{"compound": "O atom adsorbed on the surface of a freestanding 1T-ZrSe2 monolayer", "method": "HSE06", "remark": "the same atoms are lower as another defect; such sites, shapes and spins missed their lab check", "net spin magnetic moment (q = -2) [Bohr magnetons]": 0.0, "nearest-neighbour O–Zr distance in charge state -2 [Å]": 1.75, "z(O) − z(outer atomic plane), charge state q = -2 [Å]": 1.22, "O Bader charge, charge state -2 [e]": -1.02}
{"compound": "H atom adsorbed on the surface of a freestanding 1T-PtS2 monolayer", "method": "HSE06", "remark": "such sites, shapes and spins missed their lab check", "net spin magnetic moment (q = +1) [Bohr magnetons]": 0.0, "nearest-neighbour H–S distance in charge state +1 [Å]": 1.35, "z(H) − z(outer atomic plane), charge state q = +1 [Å]": 1.27, "H Bader charge, charge state +1 [e]": 0.09, "net spin magnetic moment (q = 0) [Bohr magnetons]": 1, "nearest-neighbour H–S distance in charge state 0 [Å]": 1.36}
{"compound": "a-HfO2/a-InGa3Zn2O8 interface with a nearby oxygen vacancy", "system": "0.7 Å deep in the a-InGa3Zn2O8 layer measured from interface 2, bonded to 1 Ga, 1 Hf and 1 Zn", "method": "HSE06", "remark": "one site in one model", "M_tot (spin) for charge state +1 [Bohr magnetons]": 1, "shortest distance between neighbouring atoms across the vacancy, Zn-Hf, charge state +1 [Å]": 3.53, "largest local magnetic moment by Hirshfeld analysis, on Ga, charge state +1 [Bohr magnetons]": 0.37}
{"compound": "O_int inside the layer in free-standing BiOCl monolayer", "method": "HSE06", "remark": "the same atoms are lower as another defect; such sites, shapes and spins missed their lab check", "net spin magnetic moment (q = +2) [Bohr magnetons]": 0.0, "net spin magnetic moment (q = +1) [Bohr magnetons]": 1, "net spin magnetic moment (q = 0) [Bohr magnetons]": 0.0, "net spin magnetic moment (q = -1) [Bohr magnetons]": 1}
{"compound": "interstitial Hf near the interface of monoclinic HfO2(001) on amorphous SiO2", "system": "1.1 Å into the amorphous SiO2 from interface 2, bonded to 5 O at charge +4, bonded to 6 O at charge -2", "method": "HSE06", "remark": "one site in one model; the defect moves or rebonds away from this site", "M_tot (spin) for charge state -2 [Bohr magnetons]": 0.00, "minimum bond length at the Hf atom (Hf–O bond), charge state -2 [Å]": 1.92, "partial charge of the hafnium atom from intrinsic atomic orbitals, charge state -2 [e]": 1.56}
{"compound": "an O vacancy near the interface of Al2O3 on Ge(001)", "system": "1.4 Å into the amorphous Al2O3 from interface 1, the upper (001) face of Ge against Al2O3, at a site bonded to 1 Al + 1 Ge", "method": "HSE06", "remark": "one site in one model", "M_tot (spin) for charge state +2 [Bohr magnetons]": 0.00, "shortest distance between neighbouring atoms across the vacancy, Ge-Al, charge state +2 [Å]": 3.06}
{"compound": "In monovacancy in a free-standing InSe monolayer", "method": "HSE06", "remark": "such sites, shapes and spins missed their lab check", "net spin magnetic moment (q = +2) [Bohr magnetons]": 1, "net spin magnetic moment (q = +1) [Bohr magnetons]": 0.0, "net spin magnetic moment (q = 0) [Bohr magnetons]": 1, "net spin magnetic moment (q = -1) [Bohr magnetons]": 0.0}
{"compound": "a-Al2O3/a-InGaZnO4 interface with a nearby oxygen vacancy", "system": "0.4 Å from interface 2 in a-Al2O3, coordinated by 2 Al and 2 In", "method": "HSE06", "remark": "one site in one model", "M_tot (spin) for charge state +2 [Bohr magnetons]": 0.00, "shortest distance between Al atoms on opposite sides of the vacancy, charge state +2 [Å]": 2.81}